| Compound | Symmetry | Case | Method | Remark | Result |
|---|---|---|---|---|---|
| rutile GeO2 | P42/mnm | vacancy on O's site, neutral, 1e20 defects/cm³, 300 K, relaxation-time approximation | PBEsol (partly with r2SCAN force constants) + T-matrix and Boltzmann transport | the same calculation in r2SCAN missed its lab check; a lower structure may have been missed; this charge state may not be the stable one | upper cutoff frequency for 50% of the cumulative phonon thermal conductivity 4.2 THz; mean free path below which phonons carry 50% of the heat 26 nm |
| INT2 of the aqueous Br2 oxidation of the Zn-S bond in the Zn(OH)(H2O)2-SH cluster model of ZnS | - | 3 further explicit waters, etchant at 1 mol/L, multistep oxidation; at this point: with the bond whole and no new group other than water on the metal after the oxidant has split | ωB97M-V/SMD//B3LYP-D4 | - | WBI of the Zn–S bond to the leaving group 0.36; IAO charge on the central Zn atom 1.49 e; charge of the departing S atom in the intrinsic atomic orbital basis -0.60 e |
| cleavage of one Al–F bond in adsorbed Al(N(CH3)2)F2 to give adsorbed Al(N(CH3)2)F and F on Al-terminated NiAl(100) | - | - | optB88-vdW//rev-vdW-DF2 | the same calculation in rev-vdW-DF2 missed its lab check | energy barrier for the surface reaction from the adsorbed initial state 0.47 eV; transition-state energy referenced to the vapor-phase reactant -2.71 eV |
| monoclinic zirconium dioxide | - | substitutional scandium on the zirconium site, charge +1, spin 1, about C1 symmetry, nucleus: Zr with 7 O at 2.06 to 2.25 Å, 2.19 Å from the atom with the most spin | DD-PBE0 on HSE06 geometries | a lower, rearranged state exists; the isotropic part lacks core polarization | ⁹¹Zr dipolar hyperfine term T (A∥ = a_iso + 2T) 0.29 MHz |
| α-cristobalite SiO2(101) with 4.9 single silanols per nm² | - | band of the Si-O stretch of O bonded to Ru and Si (one mode per cell) at the reacting site before the step O-Ru(C5H5)* + HCOOH → O-Ru(O2CH)* + CpH (earlier: RuCp2 binds at O-H and loses Cp as CpH), 1.6 nm² cell | rev-vdW-DF2 | such values missed their lab check in r2SCAN+rVV10 | harmonic frequency 983 cm⁻¹ |
| AlMe2(OiPr) adsorbed on fluorinated anatase TiO2(101), with 5.2 terminal F and 5.2 bridging F per nm² | - | adsorbed as the whole molecule, 0.86 per square nanometre | ωB97M-V//r2SCAN+rVV10 | not checked against measurements; counts from the monomer, though the vapour can be largely dimers | binding energy to the surface (negative if bound) -1.60 eV |
| non-crystalline Ga-Zn oxide of metal composition Ga:Zn = 2:1 | - | Ga atom (bonded to 5 O at 1.84 to 2.07 Å), non-defective cell, melt-quench realization 8 | r2SCAN | such values missed their lab check; a learned potential made the glass | C_Q(⁷¹Ga) -7.9 MHz; η (EFG) 0.71 |
| MgZn3Se4 | P-43m | N on Se's site, an ordered alloy | r2SCAN | - | no. of unpaired e⁻ (charge 0) 1; no. of unpaired e⁻ (charge -1) 0.0 |
| hydroxylated m-HfO2(-111) with 2.3 terminal OH, 2.3 bridging OH and 2.3 H2O per nm² | - | Br atom (bonded to Hf of the surface; accepting 2 H bonds from O) of reacted HBr (split into Br (on Hf) and H (on O)), surface coverage 0.76 nm⁻² | HSE06 ΔSCF on r2SCAN+rVV10 geometries | not checked against measurements; other products may be lower | Br 3d5/2 BE shift (reference: Br attached to H in HBr vapor) -4.06 eV |
| non-crystalline In-Ga oxide of metal composition In:Ga = 2:1 | - | O atom (neighbours Ga at 2.00 Å (which has 5 O), In at 2.03 Å (5 O), In at 2.22 Å (6 O); 2.71 Å from the defect) at an O vacancy (charge 0; the missing O was bonded to 2 In and 1 Ga; nearest metals In at 1.7 Å, Ga at 1.9 Å, In at 2.4 Å, In at 3.4 Å and In at 3.4 Å), 1 eV smearing, energy calibration from the experimental ZnO peak position | r2SCAN with a full core hole | such values missed their lab check; a learned potential made the glass; it may ionize in a larger cell | O K-edge absorption onset at a cross section of 0.25 Mb 530.94 eV; E_centroid (O K-edge XAS, 528–548 eV) 538.19 eV; oxygen K-edge absorption peak energy (1st of 3 peaks) 533.3 eV; O K-edge absorption peak energy (2nd of 3 peaks) 537.7 eV; O K-edge photoabsorption peak location (no. 3 of 3) 545.3 eV |
| clean Pt(111) | - | ordered monolayer of the phosphonic acid C6H7O3P (R-PO(OH)2 → RPO3* + H2, R = phenyl), coverage 4.28 molecules nm⁻², 2 per surface cell | rev-vdW-DF2 | - | average number of bonds to the surface 3 per molecule; avg. bond length, adsorbate O to substrate Pt 2.07 Å |
| antipolar orthorhombic (Pbca) HfO2 with Sc on 6.25% of the cation sites and compensating vacancies on 1.56% of the O sites | - | clamped to the polar phase's (111) plane at 0% biaxial strain, in its own lowest orientation, one quasi-random Hf30Sc2O63 cell | HSE06 on r2SCAN+rVV10 geometries | not checked against measurements | energy relative to the polar orthorhombic Pca2_1 film -10.0 meV per formula unit |
| α-aluminum oxide | R-3c, rhombohedral | substitutional nitrogen on the oxygen site complexed with substitutional zirconium on the aluminum site, charge -1, spin 1/2, about C1 symmetry, nucleus: Zr with 1 N at 2.06 Å and 5 O at 2.07 to 2.22 Å, part of the defect and with the most spin | DD-PBE0 on HSE06 geometries | hardly checked against measurements for such a metal; the orbital term is left out, and may be large; the isotropic part lacks core polarization | ⁹¹Zr dipolar hyperfine term T (A∥ = a_iso + 2T) 26.2 MHz |
| ZnO | P63mc | N on O's site at the threading mixed (a+c) dislocation, Burgers vector 1/3⟨11-23⟩, line along [0001], glide plane (1-100), lowest core structure found, one defect per 10.4 Å of line | r2SCAN | - | shortest bond length of N at the dislocation core in the +2 charge state 1.37 Å; Loewdin partial charge of the nitrogen atom at the dislocation core, for overall defect charge +2 -0.73 e; Hirshfeld moment on the N atom at the dislocation core (q = +2) 0.45 μB; distance of the lowest-energy site from the dislocation core centre, charge state +2 4.2 Å; excess Voronoi volume of its most stable site in the clean dislocation core, for charge state +2 -6.0 % |
| reaction Co(acac)2* → Co(acac)* + acac* on Si-terminated CoSi2(111) precovered with 8.1 H per nm² | - | 1.49 nm² cell, acac: acetylacetonate | harmonic transition-state theory on r2SCAN+rVV10//rev-vdW-DF2 | the same calculation in rev-vdW-DF2 missed its lab check on clean surfaces' barriers; the layer has a lower arrangement that the search missed; DFT didn't follow the whole path; may be too fast, as any rise to the separated fragments isn't counted; may be bound too weakly, as this method favours another spin | decadic logarithm of the forward rate coefficient in s⁻¹ at 200 °C 9.0; decadic logarithm of the forward rate coefficient in s⁻¹ at 300 °C 10.0; decadic logarithm of the forward rate coefficient in s⁻¹ at 400 °C 10.6; common logarithm of the reaction probability per surface collision from the gas phase at 300 °C, layer blocking not included 0.0 |
| diamond cubic Si | Fd-3m | Au on Si's site next to Ga on Si's site, net spin 1 μB at charge +1 and 2 μB at charge 0 | HSE06 + one-dimensional multiphonon theory | the spin is unsure; from an extrapolated curve; such values missed their lab check badly, and real capture can be far faster | hole trapping cross-section at 300 K, direct multiphonon mechanism, trap charge 0 before capture 9.1e-15 cm²; hole trapping cross-section at 150 K, direct multiphonon mechanism, trap charge 0 before capture 3.7e-15 cm²; hole trapping cross-section at 450 K, direct multiphonon mechanism, trap charge 0 before capture 1.3e-14 cm²; hole capture coefficient C_p at 300 K by direct multiphonon capture, initial charge state 0 1.4e-07 cm³/s; thermal activation energy of σ_p near 300 K, hole capture by the defect in charge state 0 0.03 eV |